First-principles data

Crystal & System & Functional & Remark & Result \\
\hline
SiFCH3 dissociation into CH3 and SiF on the Si-terminated (011) surface of PtSi (lattice axes b < a < c) & - & harmonic transition-state theory on RPBE//rev-vdW-DF2 & - & log₁₀ of the forward rate constant kf (s⁻¹) at 200 °C -1.3; log₁₀ of the forward rate constant kf (s⁻¹) at 300 °C 1.1; log₁₀ of the forward rate constant kf (s⁻¹) at 400 °C 2.8; log10 of the site-normalized backward rate constant in s⁻¹ at unit coverages, 300 °C -1.3 \\
cleavage of hydrogen from surface-bound CH3CH(CH3)NCHC, with CH3C(CH3)NCHC and H both staying adsorbed, on NiSi2(111) terminated by silicon & - & harmonic transition-state theory on RPBE//rev-vdW-DF2 & - & log₁₀ of the forward rate constant kf (s⁻¹) at 200 °C -1.5; log₁₀ of the forward rate constant kf (s⁻¹) at 300 °C 1.0; log₁₀ of the forward rate constant kf (s⁻¹) at 400 °C 2.7; log10 of the site-normalized backward rate constant in s⁻¹ at unit coverages, 300 °C 7.0 \\
dissociation of adsorbed MoO2Cl2 into adsorbed MoOCl2 and O on O-precovered Mo(110) (10.7 O atoms per nm²) & 1.12 nm² cell & harmonic transition-state theory on r2SCAN+rVV10//rev-vdW-DF2 & the same calculation in rev-vdW-DF2 missed its lab check on clean surfaces' barriers; the layer rearranges into a higher form than its reference, and a lower one may exist; an adsorbed state may be short-lived; it may split as it lands; the layer has a lower arrangement that the search missed; the barrier may be far too high, as the path may not begin at the reactant's lowest pose; may be too fast, as any rise to the separated fragments isn't counted & log₁₀ of the forward rate constant kf (s⁻¹) at 200 °C 3.1; log₁₀ of the forward rate constant kf (s⁻¹) at 300 °C 4.8; log₁₀ of the forward rate constant kf (s⁻¹) at 400 °C 6.0 \\
Si3H8(a) → SiH3SiHSiH3(a) + H(a) on the Si-terminated (112) face of the tetragonal polymorph of WSi2 & - & harmonic transition-state theory on r2SCAN+rVV10//rev-vdW-DF2 & the same calculation in rev-vdW-DF2 missed its lab check on barriers & log₁₀ of the forward rate constant kf (s⁻¹) at 200 °C 9.4; log₁₀ of the forward rate constant kf (s⁻¹) at 300 °C 9.8; log₁₀ of the forward rate constant kf (s⁻¹) at 400 °C 10.2; log10 of the site-normalized backward rate constant in s⁻¹ at unit coverages, 300 °C -2.8; log10 of the probability of reaction per surface impingement from the gas at 300 °C -2.3 \\
CHCHCCH2O* → CCHCCH2O* + H* on Ru(10-11) & - & harmonic transition-state theory on optB88-vdW//rev-vdW-DF2 & the same calculation in rev-vdW-DF2 missed its lab check on barriers & log₁₀ of the forward rate constant kf (s⁻¹) at 200 °C 5.8; log₁₀ of the forward rate constant kf (s⁻¹) at 300 °C 7.1; log₁₀ of the forward rate constant kf (s⁻¹) at 400 °C 8.0; log10 of the site-normalized backward rate constant in s⁻¹ at unit coverages, 300 °C 6.1 \\
conversion of Ru(CH3C(CH2)CH3)Cl(CO)3* to RuCl(CO)3* plus CH3C(CH2)CH3* on the RuAl(100) slab terminated by aluminum & - & harmonic transition-state theory on rev-vdW-DF2 & this method missed its lab check on barriers; only an estimate, as no saddle converged & log₁₀ of the forward rate constant kf (s⁻¹) at 200 °C 11.1; log₁₀ of the forward rate constant kf (s⁻¹) at 300 °C 11.6; log₁₀ of the forward rate constant kf (s⁻¹) at 400 °C 12.0; log10 of the site-normalized backward rate constant in s⁻¹ at unit coverages, 300 °C 4.6 \\
the reaction CHC* → CH* + C* on Si-terminated C54-TiSi2(111) & - & harmonic transition-state theory on RPBE//rev-vdW-DF2 & the surface itself rearranges & log₁₀ of the forward rate constant kf (s⁻¹) at 200 °C 4.6; log₁₀ of the forward rate constant kf (s⁻¹) at 300 °C 6.1; log₁₀ of the forward rate constant kf (s⁻¹) at 400 °C 7.1; log10 of the site-normalized backward rate constant in s⁻¹ at unit coverages, 300 °C 3.6 \\
cleavage of hydrogen from surface-bound CH2NH, with CHNH and H both staying adsorbed, on Al3Ta(110) terminated by aluminum & - & harmonic transition-state theory on optB88-vdW//rev-vdW-DF2 & the same calculation in rev-vdW-DF2 missed its lab check on barriers & log₁₀ of the forward rate constant kf (s⁻¹) at 200 °C 3.8; log₁₀ of the forward rate constant kf (s⁻¹) at 300 °C 5.4; log₁₀ of the forward rate constant kf (s⁻¹) at 400 °C 6.6; log10 of the probability of reaction per surface impingement from the gas at 300 °C -0.1 \\
*RhCl(CO)2 + *AlH3 → *AlH3Cl + *Rh(CO)2 on the mixed Al/Rh-terminated RhAl(110) surface & - & harmonic transition-state theory on rev-vdW-DF2 & this method missed its lab check on barriers; further bonds break past the saddle & log10 of the forward rate coefficient in s⁻¹ per surface site at 200 °C, for unit coverages of the reactants 4.6; log10 of the forward rate coefficient in s⁻¹ per surface site at 300 °C, for unit coverages of the reactants 6.0; log10 of the forward rate coefficient in s⁻¹ per surface site at 400 °C, for unit coverages of the reactants 7.0; log10 of the site-normalized backward rate constant in s⁻¹ at unit coverages, 300 °C -2.0 \\
bond-breaking step that turns adsorbed CH2C(O)CHCCH into adsorbed CH2CCHCCH plus oxygen adatom on Al/Ir-terminated IrAl(110) & - & harmonic transition-state theory on rev-vdW-DF2 & this method missed its lab check on barriers & log₁₀ of the forward rate constant kf (s⁻¹) at 200 °C -0.9; log₁₀ of the forward rate constant kf (s⁻¹) at 300 °C 1.6; log₁₀ of the forward rate constant kf (s⁻¹) at 400 °C 3.3; log10 of the site-normalized backward rate constant in s⁻¹ at unit coverages, 300 °C 3.6 \\
elementary step Ti(HI)(NH)I2* → Ti(NH)I2* + HI* on TiN(100) with mixed N/Ti termination & - & harmonic transition-state theory on r2SCAN+rVV10//rev-vdW-DF2 & the same calculation in rev-vdW-DF2 missed its lab check on barriers & log₁₀ of the forward rate constant kf (s⁻¹) at 200 °C 11.9; log₁₀ of the forward rate constant kf (s⁻¹) at 300 °C 12.0; log₁₀ of the forward rate constant kf (s⁻¹) at 400 °C 12.1; log10 of the site-normalized backward rate constant in s⁻¹ at unit coverages, 300 °C 12.2 \\
dissociation of adsorbed cyclo[CH2CH2CH2CH2CH2CH2CH2CH2] into cyclo[CH2CH2CH2CH2CH2CH2CH2CH]* and H* on Rh(211) & - & harmonic transition-state theory on optB88-vdW//rev-vdW-DF2 & the same calculation in rev-vdW-DF2 missed its lab check on barriers & log₁₀ of the forward rate constant kf (s⁻¹) at 200 °C 8.2; log₁₀ of the forward rate constant kf (s⁻¹) at 300 °C 9.1; log₁₀ of the forward rate constant kf (s⁻¹) at 400 °C 9.7; log10 of the site-normalized backward rate constant in s⁻¹ at unit coverages, 300 °C 7.1; log10 of the probability of reaction per surface impingement from the gas at 300 °C 0.0 \\
the reaction C6H6* → cyclo[CCHCHCHCHCH]* + H* on Co(0001) & - & harmonic transition-state theory on rev-vdW-DF2 & this method missed its lab check on barriers & log₁₀ of the forward rate constant kf (s⁻¹) at 200 °C 3.8; log₁₀ of the forward rate constant kf (s⁻¹) at 300 °C 5.4; log₁₀ of the forward rate constant kf (s⁻¹) at 400 °C 6.6; log10 of the site-normalized backward rate constant in s⁻¹ at unit coverages, 300 °C 9.8; log10 of the probability of reaction per surface impingement from the gas at 300 °C 0.0 \\
reaction Cu(dmap)2* → Cu(CH3N(CH3)CH2C(CH3)O)(dmap)* + H* on Al-terminated θ-CuAl2(001) precovered with 21.9 Cu per nm² & 1.83 nm² cell, dmap: 1-dimethylamino-2-propoxide & harmonic transition-state theory on RPBE//rev-vdW-DF2 & the surface itself rearranges; a bond is so stretched that an adsorbate may be little more than its pieces; the layer has a lower arrangement that the search missed; the barrier may be far too high, as the path may not begin at the reactant's lowest pose; the layer rearranges into a lower form than its reference; the layer is metastable; may be too fast, as any rise to the separated fragments isn't counted & log₁₀ of the forward rate constant kf (s⁻¹) at 200 °C 2.3; log₁₀ of the forward rate constant kf (s⁻¹) at 300 °C 4.3; log₁₀ of the forward rate constant kf (s⁻¹) at 400 °C 5.7 \\
elementary step acac* + NH3* -> Hacac* + NH2* on the Ni(111) surface & Hacac: acetylacetone (enol), acac: acetylacetonate & harmonic transition-state theory on optB88-vdW//rev-vdW-DF2 & the same calculation in rev-vdW-DF2 missed its lab check on barriers & log10 of the forward rate coefficient in s⁻¹ per surface site at 200 °C, for unit coverages of the reactants 2.8; log10 of the forward rate coefficient in s⁻¹ per surface site at 300 °C, for unit coverages of the reactants 4.4; log10 of the forward rate coefficient in s⁻¹ per surface site at 400 °C, for unit coverages of the reactants 5.5; log10 of the site-normalized backward rate constant in s⁻¹ at unit coverages, 300 °C 9.3 \\
dissociation of CH3OH* into CH3O* and H* on Si-terminated hexagonal MoSi2(10-11) & - & harmonic transition-state theory on optB88-vdW//rev-vdW-DF2 & the same calculation in rev-vdW-DF2 missed its lab check on barriers & log₁₀ of the forward rate constant kf (s⁻¹) at 200 °C 10.5; log₁₀ of the forward rate constant kf (s⁻¹) at 300 °C 10.9; log₁₀ of the forward rate constant kf (s⁻¹) at 400 °C 11.2; log10 of the site-normalized backward rate constant in s⁻¹ at unit coverages, 300 °C -0.6; log10 of the probability of reaction per surface impingement from the gas at 300 °C -0.6 \\
reaction TiCl* + H* → Ti* + HCl* on Si-terminated TiSi(210) (axes b < c < a) & - & harmonic transition-state theory on rev-vdW-DF2 & this method missed its lab check on barriers; no saddle was found on the path & log10 of the forward rate coefficient in s⁻¹ per surface site at 200 °C, for unit coverages of the reactants -11.6; log10 of the forward rate coefficient in s⁻¹ per surface site at 300 °C, for unit coverages of the reactants -6.9; log10 of the forward rate coefficient in s⁻¹ per surface site at 400 °C, for unit coverages of the reactants -3.6; log10 of the site-normalized backward rate constant in s⁻¹ at unit coverages, 300 °C 12.2 \\
dissociation of adsorbed CCN to adsorbed CN and C on the Ru/Si termination of CsCl-type RuSi(110) & - & harmonic transition-state theory on optB88-vdW//rev-vdW-DF2 & the same calculation in rev-vdW-DF2 missed its lab check on barriers & log₁₀ of the forward rate constant kf (s⁻¹) at 200 °C -1.2; log₁₀ of the forward rate constant kf (s⁻¹) at 300 °C 1.2; log₁₀ of the forward rate constant kf (s⁻¹) at 400 °C 2.9; log10 of the site-normalized backward rate constant in s⁻¹ at unit coverages, 300 °C 3.8 \\
elementary step Al(CH2CHCH2)Cl2* → AlCl2* + CH2CHCH2* on CoAl(110) with mixed Al/Co termination & - & harmonic transition-state theory on optB88-vdW//rev-vdW-DF2 & the same calculation in rev-vdW-DF2 missed its lab check on barriers; the saddle has no imaginary mode on a rigid slab & log₁₀ of the forward rate constant kf (s⁻¹) at 200 °C 12.6; log₁₀ of the forward rate constant kf (s⁻¹) at 300 °C 12.5; log₁₀ of the forward rate constant kf (s⁻¹) at 400 °C 12.5; log10 of the site-normalized backward rate constant in s⁻¹ at unit coverages, 300 °C 11.2; log10 of the probability of reaction per surface impingement from the gas at 300 °C 0.0 \\
dissociation of adsorbed cyclo[C(CHCH)CHCHCHCH] into cyclo[C(CHC)CHCHCHCH]* and H* on Ir(111) & - & harmonic transition-state theory on rev-vdW-DF2 & this method missed its lab check on barriers & log₁₀ of the forward rate constant kf (s⁻¹) at 200 °C 8.6; log₁₀ of the forward rate constant kf (s⁻¹) at 300 °C 9.4; log₁₀ of the forward rate constant kf (s⁻¹) at 400 °C 10.0; log10 of the site-normalized backward rate constant in s⁻¹ at unit coverages, 300 °C 8.8 \\
the reaction Nb(Cp)* + H* → Nb* + CpH* on Si-terminated NbSi2(10-12) & - & harmonic transition-state theory on optB88-vdW//rev-vdW-DF2 & the same calculation in rev-vdW-DF2 missed its lab check on barriers; the saddle has no imaginary mode on a rigid slab; the saddle is only one stage's, and another may be higher; the barrier may be too low, as DFT didn't follow the whole path; DFT didn't follow the whole path & log10 of the forward rate coefficient in s⁻¹ per surface site at 200 °C, for unit coverages of the reactants -27.2; log10 of the forward rate coefficient in s⁻¹ per surface site at 300 °C, for unit coverages of the reactants -20.4; log10 of the forward rate coefficient in s⁻¹ per surface site at 400 °C, for unit coverages of the reactants -15.6 \\
Rh(CH2CHCH2)2(CH2CCH2)* → Rh(CH2CHCH2)2* + CH2CCH2* step on Si-terminated RhSi(011), MnP prototype, with b < a < c & - & harmonic transition-state theory on r2SCAN+rVV10//rev-vdW-DF2 & the same calculation in rev-vdW-DF2 missed its lab check on barriers & log₁₀ of the forward rate constant kf (s⁻¹) at 200 °C 4.6; log₁₀ of the forward rate constant kf (s⁻¹) at 300 °C 6.0; log₁₀ of the forward rate constant kf (s⁻¹) at 400 °C 6.9; log10 of the site-normalized backward rate constant in s⁻¹ at unit coverages, 300 °C 0.5 \\
the reaction SiBr4* → SiBr3* + Br* on Si-terminated Mo3Si(110) & - & harmonic transition-state theory on optB88-vdW//rev-vdW-DF2 & the same calculation in rev-vdW-DF2 missed its lab check on barriers; DFT didn't follow the whole path & log₁₀ of the forward rate constant kf (s⁻¹) at 200 °C 11.5; log₁₀ of the forward rate constant kf (s⁻¹) at 300 °C 11.7; log₁₀ of the forward rate constant kf (s⁻¹) at 400 °C 11.9; log10 of the site-normalized backward rate constant in s⁻¹ at unit coverages, 300 °C -2.4; log10 of the probability of reaction per surface impingement from the gas at 300 °C 0.0 \\
the reaction Ta(NH3)Br2* → Ta(NH2)Br2* + H* on N-terminated ε-TaN(10-11) & - & harmonic transition-state theory on optB88-vdW//rev-vdW-DF2 & the same calculation in rev-vdW-DF2 missed its lab check on barriers & log₁₀ of the forward rate constant kf (s⁻¹) at 200 °C 3.7; log₁₀ of the forward rate constant kf (s⁻¹) at 300 °C 5.1; log₁₀ of the forward rate constant kf (s⁻¹) at 400 °C 6.0; log10 of the site-normalized backward rate constant in s⁻¹ at unit coverages, 300 °C -6.8 \\
the reaction Mo(NH)(PF3)2* → MoN(PF3)2* + H* on Mo/N-terminated β-Mo2N(001) & - & harmonic transition-state theory on RPBE//rev-vdW-DF2 & - & log₁₀ of the forward rate constant kf (s⁻¹) at 200 °C 4.1; log₁₀ of the forward rate constant kf (s⁻¹) at 300 °C 5.9; log₁₀ of the forward rate constant kf (s⁻¹) at 400 °C 7.1; log10 of the site-normalized backward rate constant in s⁻¹ at unit coverages, 300 °C 7.8 \\
the reaction SiCl2I2* → SiCl2I* + I* on Si-terminated ZrSi2(021) (axes c < a < b) & - & harmonic transition-state theory on rev-vdW-DF2 & this method missed its lab check on barriers; the saddle is mainly another motion than the bond's breaking & log₁₀ of the forward rate constant kf (s⁻¹) at 200 °C 11.7; log₁₀ of the forward rate constant kf (s⁻¹) at 300 °C 11.7; log₁₀ of the forward rate constant kf (s⁻¹) at 400 °C 11.7; log10 of the site-normalized backward rate constant in s⁻¹ at unit coverages, 300 °C -3.0; log10 of the probability of reaction per surface impingement from the gas at 300 °C 0.0 \\
CHCC(ads) → CH(ads) + C2(ads) on δ-Ni2Si(100) with Ni termination, axes b < a < c & - & harmonic transition-state theory on rev-vdW-DF2 & this method missed its lab check on barriers & log₁₀ of the forward rate constant kf (s⁻¹) at 200 °C -2.0; log₁₀ of the forward rate constant kf (s⁻¹) at 300 °C 0.6; log₁₀ of the forward rate constant kf (s⁻¹) at 400 °C 2.4; log10 of the site-normalized backward rate constant in s⁻¹ at unit coverages, 300 °C 4.4 \\
the reaction B2* → 2 B* on Al/Ni-terminated NiAl(110) & - & harmonic transition-state theory on RPBE//rev-vdW-DF2 & the surface itself rearranges; the saddle has no imaginary mode on a rigid slab & log₁₀ of the forward rate constant kf (s⁻¹) at 200 °C 3.2; log₁₀ of the forward rate constant kf (s⁻¹) at 300 °C 4.9; log₁₀ of the forward rate constant kf (s⁻¹) at 400 °C 6.1 \\
bond-breaking step that turns adsorbed ScHCl2 into adsorbed ScCl2 plus hydrogen adatom on Al/Sc-terminated Al3Sc(111) & - & harmonic transition-state theory on rev-vdW-DF2 & this method missed its lab check on barriers & log₁₀ of the forward rate constant kf (s⁻¹) at 200 °C 11.3; log₁₀ of the forward rate constant kf (s⁻¹) at 300 °C 11.6; log₁₀ of the forward rate constant kf (s⁻¹) at 400 °C 11.9; log10 of the site-normalized backward rate constant in s⁻¹ at unit coverages, 300 °C 10.8 \\